{"compound": "RuAl(110) on Zr-ended SrZrO3(101) (orthorhombic perovskite structure)", "method": "r2SCAN+rVV10", "spacing [Å]": 2.20}
{"compound": "monoclinic NdSe2 (10-2)/rhombohedral RbSmSe2 (10-14) junction", "method": "r2SCAN+rVV10 with HSE06 band edges", "remark": "4f levels left out", "valence offset (film less substrate) [eV]": 0.987, "conduction offset (film less substrate) [eV]": -1.08}
{"compound": "1L-LaOI/1L-SiH", "method": "HSE06 with r2SCAN's spin-orbit shift", "computed lower sheet's gap [eV]": 2.91, "computed upper sheet's gap [eV]": 4.50}
{"compound": "perovskite GdGaO3 (100)/orthorhombic GeSe (001) junction, coincidence cell 2", "method": "r2SCAN+rVV10 with HSE06 band edges", "remark": "4f levels left out", "valence offset (film less substrate) [eV]": -3.51, "conduction offset (film less substrate) [eV]": 0.978}
{"compound": "hexagonal NbSe2 (0001) deposited on hexagonal AlN (10-10)", "method": "r2SCAN+rVV10 with HSE06 band edges", "remark": "this method failed a lab check: a barrier's change between two metals on one substrate", "electron barrier [eV]": 3.46, "hole barrier [eV]": 2.19}
{"compound": "P42/mnm GeO2(110) on Fd-3m C(110)", "method": "r2SCAN+rVV10 with HSE06 band edges", "valence offset (film less substrate) [eV]": -1.44, "conduction offset (film less substrate) [eV]": -2.99}
{"compound": "cubic Ir (100) grown on hexagonal YCuO2 (11-22)", "method": "r2SCAN+rVV10", "shortest distance across [Å]": 2.04, "interface dipole [eV]": 2.26}
{"compound": "interface between V and Ge (111)", "method": "r2SCAN", "interface energy [J/m²]": 0.148}
{"compound": "rhombohedral Pt3Te4 (0001) deposited on cubic Rb2PbCl6 (111)", "method": "r2SCAN+rVV10 with HSE06 band edges", "remark": "this method failed a lab check: a barrier's change between two metals on one substrate", "electron barrier [eV]": 0.155, "hole barrier [eV]": 2.12}
{"compound": "orthorhombic CaSc2O4 (100) grown on hexagonal ZnO (10-10)", "method": "r2SCAN+rVV10", "work of separation [J/m²]": 1.11, "shortest distance across [Å]": 1.92, "interface dipole [eV]": -1.59}
{"compound": "R-3m Bi2Se3(0001) on Cmcm SnSe(010)", "method": "r2SCAN+rVV10", "work of separation [J/m²]": 0.330, "shortest distance across [Å]": 3.28, "interface dipole [eV]": 0.170}
{"compound": "perovskite GdScO3 (001)/α-Ge3N4 (10-10) junction", "method": "r2SCAN+rVV10 with HSE06 band edges", "remark": "4f levels left out", "valence offset (film less substrate) [eV]": -0.983, "conduction offset (film less substrate) [eV]": 1.48}
{"compound": "film of Pb (111) on fluorite-structured PbF2 (111)", "method": "r2SCAN+rVV10", "spacing [Å]": 2.82}
{"compound": "Cmc21 Gd3GaO6(110) on Pnma GeS(001)", "method": "r2SCAN+rVV10", "work of separation [J/m²]": 0.813, "shortest distance across [Å]": 1.91, "interface dipole [eV]": -1.55}
{"compound": "cubic RbF (100) grown on cubic ScNiSb (100)", "method": "r2SCAN+rVV10", "work of separation [J/m²]": 0.559, "shortest distance across [Å]": 2.00, "interface dipole [eV]": -2.51}
{"compound": "BaSi2-type BaGe2", "method": "HSE06", "complexity factor of the electrons in HSE06": 2.4, "electron mass in HSE06, in the lightest direction [mₑ]": 0.31, "electron mass in HSE06, in the heaviest direction [mₑ]": 0.74, "least vertical distance from the electrons' band to the next, near its edge, in HSE06 [eV]": 0.00, "assured complexity factor of the electrons in HSE06": 2.4, "assured density-of-states mass of the electrons in HSE06 [mₑ]": 0.78}
{"compound": "Ir-doped Cu at 400 K", "method": "r2SCAN", "free energy of segregation to grain boundaries [eV]": -0.128, "segregation energy at the deepest site [eV]": -0.261, "volume added per dissolved atom [Å³]": 3.79}
{"compound": "La on InP(110)", "method": "r2SCAN with HSE06 band edges", "remark": "this method failed a lab check: a barrier's change between two contacts on one III–V crystal; this method failed a lab check: a barrier's change between two nitrides or other such compounds on Si or Ge", "electron barrier [eV]": 0.209, "hole barrier [eV]": 1.13}
{"compound": "cubic CoGa (110) deposited on half-Heusler NbFeSb (110)", "method": "r2SCAN+rVV10 with HSE06 band edges", "remark": "this method failed a lab check: a barrier's change between two metals on one substrate", "electron barrier [eV]": 0.296, "hole barrier [eV]": 0.960}
{"compound": "S-doped Ag at 750 K", "method": "r2SCAN", "free energy of segregation to grain boundaries [eV]": -0.474, "segregation energy at the deepest site [eV]": -0.754, "volume added per dissolved atom [Å³]": 1.37}
{"compound": "In0.5625Al0.4375P/GaAs0.375P0.5625Sb0.0625 interface, strained to Al0.0625Ga0.9375As (001)", "method": "HSE06 with spin–orbit coupling", "electron barrier from the first layer into the second [eV]": 0.0519, "hole barrier from the first layer into the second [eV]": -0.591, "computed first layer's gap [eV]": 2.20, "computed second layer's gap [eV]": 1.66}
{"compound": "cubic FeRh (100) grown on tetragonal CaO2 (001)", "method": "r2SCAN+rVV10", "remark": "this method failed a lab check: work of separation", "work of separation [J/m²]": 5.55}
{"compound": "Al0.4375Ga0.5625N/Al0.0625Ga0.9375N interface, strained to GaN (0001)", "method": "HSE06 with spin–orbit coupling", "remark": "this method failed a lab check: barrier for holes", "hole barrier from the first layer into the second [eV]": -0.234}
{"compound": "rosiaite-type PbSb2O6 (10-12) grown on orthorhombic NaAlF4 (010)", "method": "r2SCAN+rVV10", "work of separation [J/m²]": 0.700, "shortest distance across [Å]": 2.25, "interface dipole [eV]": 1.28}